dissociation of surface-bound SiH3OC(CH3)(CHC(CH3)(O)) into surface-bound acetylacetonate (acac) and SiH3 on Ni/Si-terminated NiSi(010) (axes b < a < c), acac: acetylacetonate / RPBE//rev-vdW-DF2 / TS energy vs. gas-phase reactant -0.54 eV
amorphous In-Ga-O with In:Ga = 1:5, In atom (bonded to 6 O; to 5 O without the defect; 3.96 Å from the defect) at interstitial H (charge +1; as a hydroxyl; nearest metals Ga at 2.5 Å, In at 2.6 Å, Ga at 2.6 Å, Ga at 2.7 Å and In at 2.8 Å) / r²SCAN (remark: not checked against measurements; a learned potential made the glass; without the cell's charged background, about 0.2 eV higher per unit of positive charge; with the core hole its sign may differ) / initial-state In 1s core-level binding energy shift relative to the In average in the defect-free film -0.23 eV / In 1s binding energy shift in the initial-state approximation, relative to the same atom without the defect 0.05 eV
H-containing O vacancy near the interface of Al2O3 on an Ga-terminated GaAs(001) surface, 0.1 Å into the amorphous Al2O3 from interface 1, the upper cation-terminated (001) face of GaAs against Al2O3 / HISS (remark: one site in one model; includes a wider rearrangement of the stack; a lower structure may be missing; its depth differs with its charge; not checked against measurements) / binding energy of H in the p-type limit (E_F at the GaAs VBM, free-atom reference, positive if bound) 2.90 eV / BE w.r.t. free H atom (positive = bound, midgap E_F in GaAs) 2.09 eV
freestanding rutile-type TiO2 (P42/mnm) nanosheet with (110) faces and a thickness of 6 cation layers, 2×1 cell, bare, doped with 2 N for O and 1 O vacancy per 38 Å² cell, dopants in the middle layers / one-shot HSE06 on r²SCAN+rVV10 orbitals and geometries (remark: not checked against measurements) / ΔE_sol (reactant NH3, product H2O) 2.672 eV per N
the reaction HI* → H* + I* on Ni-terminated δ-Ni2Si(100) (axes b < a < c) precovered with 6.7 I per nm², 1.05 nm² cell / rev-vdW-DF2 (remark: not checked against measurements) / ΔE_r (each adsorbed species calculated separately) -0.69 eV
ordered Hf0.5Zr0.5O2 (#7), gallium–gallium complex (GaHf–GaHf), polar orthorhombic phase, Hf and Zr in alternate (001) planes, charge -1, spin 1/2, about C1 symmetry, nucleus: O with 1 Ga at 1.90 Å, 1 Zr at 2.16 Å and 1 Hf at 2.23 Å, 2.88 Å from the atom with the most spin / HSE06 (remark: this charge is never the stable one) / a_iso(¹⁷O) -5.24 MHz / ¹⁷O dipolar hyperfine coupling T (A∥ = a_iso + 2T) -4.94 MHz / nuclear quadrupole coupling constant of ¹⁷O -4.07 MHz / EFG asymmetry (V_xx − V_yy)/V_zz 0.68 / N↑ − N↓ in the atom's Voronoi cell 0.026 electrons / N_s↑ − N_s↓ in the atom's PAW sphere 0.001 electrons
amorphous SiO2 slab bearing 4.1 OH per square nanometer of surface, band of the antisymmetric Hf-O stretch of O bonded to C and Hf (mixed with the O-C stretch of CH3 bonded to O; one mode per cell) at the reacting site before the step O-H* + O-Hf(OMe)3* → (O)2Hf(OMe)2* + MeOH (earlier: Hf(OMe)4 monomer binds at O-H and loses OMe as MeOH), 1.5 nm² surface cell / rev-vdW-DF2 (remark: not checked against measurements; one small patch, and a learned potential made the glass; less sure, as it couples to atoms that were held) / IR band intensity per simulation cell (electric field along the surface normal) 21 km/mol
amorphous In-Zn-O with In:Zn = 1:2, O atom (bonded to 1 In and 3 Zn at 1.96 to 2.16 Å), defect-free, melt-quenched sample 5 / r²SCAN (remark: such values missed their lab check; a learned potential made the glass) / C_Q(¹⁷O) 0.74 MHz / electric-field-gradient (EFG) asymmetry η 0.38
amorphous Ga-Zn-O with Ga:Zn = 1:1, O atom (bonded to 1 Ga and 2 Zn; 3.78 Å from the defect) at an O vacancy (charge +2; the missing O was bonded to 3 Ga; nearest metals Ga at 1.8 Å, Ga at 2.2 Å, Ga at 2.5 Å, Zn at 2.9 Å and Zn at 3.8 Å) / HSE06 on r²SCAN geometries (remark: such values missed their lab check; a learned potential made the glass; includes a lasting rearrangement of the glass) / C_Q(¹⁷O) 6.03 MHz
Na on Ni's site in amorphous Ni55W45, mean over sites / RPBE on r²SCAN geometries (remark: not checked against measurements; a learned potential made the glass) / substitution energy with bulk Na and bulk Ni as reference states 3.32 eV
1.4×10²¹ cm⁻³ Cd-doped GaAlAs2 (P-4m2 host, Al-site dopant fraction 12.5%), ordered alloy, neutral dopants in a periodic supercell, undoped r2SCAN lattice parameters, without SOC / LAK on r²SCAN geometries (remark: the same calculation in HSE06 missed its lab check; the mass is rough, as the band is strongly mixed) / hole optical effective mass 0.553 mₑ / unscreened plasma frequency 1.85 eV
aqueous scission of the Si-Si bond in SiH2-Si by HF together with H3O⁺ on the edge of a 10-atom silicon cage terminated with H, a cluster model of Si (100), adduct-free direct pathway, 1 M etchant as a preformed complex, 3 added explicit waters / ωB97M-V/SMD//B3LYP-D4 (remark: this method missed its lab check) / Gibbs free energy barrier at 25 °C (largest rise from the reactants or any preceding minimum) 129.0 kJ mol⁻¹ / log10 of the per-bond transition state theory rate in s⁻¹ at 25 °C with 1 M preformed etchant complex -9.8
wurtzite AlN, yttrium–vacancy complex (YAl–VN), charge -2, spin 1/2, about Cs symmetry, nucleus: N with 4 Al at 1.86 to 1.94 Å, 4.19 Å from the atom with the most spin, mean of 2 alike / r²SCAN on HSE06 geometries / quadrupolar coupling constant C_Q for nitrogen-14 -0.28 MHz / N↑ − N↓ in the atom's Voronoi cell 0.014 electrons
gaseous SbCl3(NMe3), name: trichloro(trimethylamine)antimony / G0W0@ωB97X-D3(BJ)//ωB97X-D3(BJ) (remark: not checked against measurements) / binding energy of occupied level 14, counted from the highest, with levels of like energy grouped 16.9 eV / binding energy of occupied level 15, counted from the highest, with levels of like energy grouped 18.0 eV / binding energy of occupied level 16, counted from the highest, with levels of like energy grouped 20.6 eV / binding energy of occupied level 17, counted from the highest, with levels of like energy grouped 23.7 eV / binding energy of occupied level 18, counted from the highest, with levels of like energy grouped 23.8 eV / binding energy of occupied level 19, counted from the highest, with levels of like energy grouped 24.5 eV
ordered Mg0.25Zn0.75Se (#215), bismuth dopant on a zinc site (BiZn), ordered alloy / DD-RSH-CAM (remark: a lower state may be missing; a further charge may be stable) / most positive stable charge state 2 e / lowest stable defect charge state -1 e
hydrolysis of the Zr–O bond in the ZrO2 cluster model Zr(OH)3-OZr(OH)3 by H2O in aqueous solution, 1 further explicit water, in pure water, hydrolysis / r²SCAN-D4/SMD//B3LYP-D4 (remark: this method missed its lab check; the metal has fewer neighbors than in many solids, so may react far more easily than its film; the metal may hold too few waters; ωB97M-V's barriers on metals are below measured ones; forms with a further bridge, which can be much lower, were left out) / Gibbs free energy barrier at 25 °C (largest rise from the reactants or any preceding minimum) 49.2 kJ mol⁻¹ / log10 of the per-bond transition state theory rate in s⁻¹ at 25 °C in pure H2O 4.2
the transition state of the gas-phase protolysis SiI3OCH3 + HI → SiI4 + CH3OH, singlet path / ωB97X-D3(BJ) / forming H–O bond length 1.04 Å / Mayer's bond order for the nascent hydrogen-oxygen bond 0.70
alpha-GaN, fluorine–indium complex (FN–InGa), charge +1, spin 1/2, about Cs symmetry, nucleus: N with 3 Ga at 1.92 to 1.93 Å and 1 In at 2.12 Å, 2.12 Å from the atom with the most spin, mean of 2 alike / r²SCAN on HSE06 geometries (remark: this charge is never the stable one; in a test radical the isotropic part was over 25% off the all-electron value) / ¹⁴N isotropic hyperfine coupling constant 19.4 MHz / ¹⁴N dipolar HFCC A_dip (A∥ = A_iso + 2A_dip) 3.03 MHz
H–Si(100)(2×1) with one Si–H bond per dimer atom, gain peak (mostly the symmetric C-H stretch of CH3 bonded to C) in the infrared difference spectrum (after less before, reacting groups only, field normal to the surface, 20 cm-1 line width) of the step Si-H* + Ir(acac)3 → Si-Ir(acac)2* + Hacac, 1.2 nm² surface cell / r²SCAN+rVV10 (remark: the product may have lower forms) / ν̃_harm 3019 cm-1
fivefold-coordinated site on FeF3(01-12), reaction Fe* + 3 F* + 2 Hhfac(g) → Fe vacancy + FeF(hfac)2(g) + 2 HF(g) at a top Fe atom (originally bonded to 5 F), 1.33 nm² supercell / ωB97M-V//r²SCAN+rVV10 (remark: r2SCAN+rVV10 missed its lab check on which materials etch) / overall reaction energy per atom removed 3.66 eV
amine-functionalized monoclinic HfO2(001) bearing 3.8 bridging NH2 and 3.8 bridging OH groups per square nanometer, O atom (bonded to H and C; donating an H bond to O) of intact adsorbed hexafluoroacetylacetone (enol), adsorbate coverage of 0.95 per nm² / r²SCAN ΔSCF on r²SCAN+rVV10 geometries (remark: not checked against measurements; the surface is metastable, as it has a lower form; at best metastable, as a reacted form is lower; a bond of the surface opens) / O 1s CLS relative to the O bonded to H and C in gas-phase hexafluoroacetylacetone (Hhfac) -2.99 eV / initial-state part of the O 1s shift (relative to O bonded to H and C in gaseous Hhfac) -2.06 eV / final-state (screening) part of the O 1s shift (relative to O bonded to H and C in gaseous Hhfac) -0.93 eV
second intermediate in the aqueous cleavage of the Si-Si bond of SiF3-Si(SiH3)2GeH3 (a cluster model of SiGe) by F⁻, 3 further explicit waters, etchant at 1 mol/L, associative path; at this point: adduct / ωB97M-V/SMD//B3LYP-D4 / Wiberg bond index of the Si–Si bond to the leaving group 0.74 / IAO partial charge of the central Si 1.75 e / charge of the departing Si atom in the intrinsic atomic orbital basis -0.25 e / WBI of the newly formed Si–O bond 0.35
aqueous conversion of [Bi(NH2OH)(OH)(H2O)5]²⁺ (capped octahedral, singlet, ligand bound by 1 amine N, protonated at O on N) to [Bi(NH2OH)(OH)(H2O)5]²⁺ (pentagonal bipyramidal, singlet, ligand bound by 1 O on N, protonated at amine N), ligand, in any protonation state: hydroxylamine / ωB97M-V/SMD//B3LYP-D4 with 12 explicit outer waters and a learned potential's vibrations (remark: not checked against measurements; unsure by about 10 kJ/mol) / change in standard Gibbs free energy at 25 °C 14.0 kJ mol⁻¹
an antiparallel bilayer of GaSe-type AlSe on PtSe2 in AbC BaaB stacking, sites lettered from the bottom, anions in capitals, strained to a common lattice / rev-vdW-DF2 (remark: not checked against measurements) / change in electrostatic potential from the bottom vacuum to the top vacuum 181.1 mV / in-plane rigid-layer mode frequency 15.5 cm-1 / rigid-layer breathing mode frequency 27.9 cm-1
the reactant complex of the gas-phase silylation Ni(tmeda)Cl2 + SiH2Cl2 → Ni(SiHCl2)(tmeda)Cl + HCl, triplet; tmeda: tetramethylethylenediamine / ωB97X-D3(BJ) / length of the Ni–Cl bond that is cleaved in the reaction 2.26 Å / Mayer bond order (MBO) of the Ni–Cl bond cleaved during the reaction 0.71 / length of the H–Si bond that is cleaved in the reaction 1.47 Å / Mayer bond order (MBO) of the H–Si bond cleaved during the reaction 0.94 / Ni–Si distance (bond formed in the reaction) 3.98 Å / Mayer bond order (MBO) of the Ni–Si bond created during the reaction 0.00
amorphous In-Ga-O with In:Ga = 2:1, In atom (bonded to 6 O; 2.63 Å from the defect) at interstitial H (charge -1; as a hydroxyl; nearest metals In at 2.4 Å, Ga at 2.4 Å, In at 2.6 Å, In at 2.6 Å and In at 3.1 Å) / r²SCAN (remark: such values missed their lab check, which had only other elements; a learned potential made the glass; metals trap two of the electrons, and in HSE06 such forms are almost never as stable as charge +1; includes a lasting rearrangement of the glass) / quadrupole coupling constant C_Q of ¹¹⁵In -52 MHz / electric-field-gradient (EFG) asymmetry η 0.78
amorphous In-Ga-Zn-O (In:Ga:Zn = 4:1:1), 12 O atoms (those within 4 Å of the defect) at an O vacancy (charge +2; the missing O was bonded to 3 In and 1 Ga; nearest metals Ga at 2.3 Å, In at 2.6 Å, In at 2.6 Å, In at 2.6 Å and Zn at 2.7 Å) / r²SCAN (remark: not checked against measurements; a learned potential made the glass; without the cell's charged background, about 0.2 eV higher per unit of positive charge) / mean initial-state chemical shift in O 1s binding energy with respect to the same sites in the defect-free host 0.22 eV
B3 AlAs, vacancy–hydrogen complex (V_Al–H_i), lowest-energy configuration for each charge state / HSE06 (remark: not checked against measurements) / Fermi level above E_V at which the stable charge state changes between -1 and -2, for a hydrostatic volume change of -1.5% 1.017 eV / Fermi level above E_V at which the stable charge state changes between -1 and -2, for a hydrostatic volume change of +1.5% 1.044 eV / ε(-1/-2) − E_VBM at +2% (001) biaxial strain, lowest-energy orientation 0.963 eV / thermodynamic transition level (-1/-2) relative to the valence band maximum, uniaxial stress along [110] giving -1% strain, energetically preferred orientation 0.980 eV / thermodynamic transition level (-1/-2) relative to the valence band maximum, uniaxial stress along [110] giving +1% strain, energetically preferred orientation 1.021 eV
hydroxylated alpha-Al2O3 (0001) carrying 15.3 × 10¹⁴ bridging OH/cm², band of the O-H stretch of weakly hydrogen-bonded OH bonded to two Al (the lower in wavenumber of 2 such; one mode per cell) at the reacting site after the step O-SiMe3* + Al2Me6 → O-Al2Me5* + SiMe4 (earlier: SiMe3(NMe2) binds at O-H and loses NMe2 as HNMe2), 1.4 nm² surface cell / r²SCAN+rVV10 (remark: not checked against measurements; the product may have lower forms) / IR band intensity per simulation cell (electric field along the surface normal) 96 km/mol
beta-Si3N4 (P63/m), interstitial Na, charge +1, no free-carrier scattering, 1e20 defects/cm³ / HSE06 (partly with r²SCAN force constants) + T-matrix and Boltzmann transport (remark: the same calculation in r2SCAN missed its lab check on dopants that give free carriers; the defect's scattering is probably a little low; this method makes the pure crystal's conductivity far too high; rough, as an atom is too loosely held to be harmonic) / average phonon-defect relaxation rate 1/τ at 2 THz, force-constant change only 0.82 ns⁻¹ / average phonon-defect relaxation rate 1/τ at 3 THz, force-constant change only 13 ns⁻¹ / average phonon-defect relaxation rate 1/τ at 4 THz, force-constant change only 63 ns⁻¹ / average phonon-defect relaxation rate 1/τ at 6 THz, force-constant change only 24 ns⁻¹ / average phonon-defect relaxation rate 1/τ at 8 THz, force-constant change only 43 ns⁻¹ / average phonon-defect relaxation rate 1/τ at 12 THz, force-constant change only 28 ns⁻¹
a 3-atom Mg cluster on bare wurtzite ZnO(10-10), lowest flat-lying form / r²SCAN+rVV10 / smallest Mg-Mg separation within the cluster 3.22 Å / d_min(O_surf) 1.97 Å / Bader net charge on the supported cluster (positive = electron-deficient) 4.30 e / net Hirshfeld spin moment of the cluster 0.0 Bohr magnetons / adhesion energy relative to the free cluster frozen in its supported geometry (positive = bound) 5.47 eV
bare zinc-blende ZnS(110), Cl atom (bonded to Si, and to Zn of the surface) of intact adsorbed SiMe3Cl, adsorbate coverage of 0.82 per nm² / PBEsol ΔSCF on r²SCAN+rVV10 geometries (remark: its lab check passed, but had no case like this) / Cl 2p3/2 core-level binding energy (CLBE, from the surface's pre-adsorption vacuum level, aligned to one measured peak) 205.19 eV